Calculated properties

Zn2OS in I-42d; derived from AFQMC on cohesion (with the RPA's size correction); correlation energy contribution to cohesion: 1.37 eV/atom